First-principles data

With r²SCAN, we obtain for Sr₇Al₁₂WO₂₄Se₂ (Cm, monoclinic) (remark: the magnetic order is undecided) a largest site-resolved magnetic moment of 1.76 μ_B, a volume magnetization μ0M of 0.06 T and an energy of the lowest non-ferromagnetic order relative to the ferromagnetic state of 0.0 meV per magnetic atom.

With r²SCAN, we obtain for KSbO3-type Bi₃Ru₃O₁₁ (remark: the magnetic order is undecided) a largest site-resolved magnetic moment of 0.71 μ_B, a volume magnetization μ0M of 0.04 T, an unsigned degree of spin polarisation at EF of 41 % and an energy of the lowest non-ferromagnetic order relative to the ferromagnetic state of -29 meV per magnetic atom.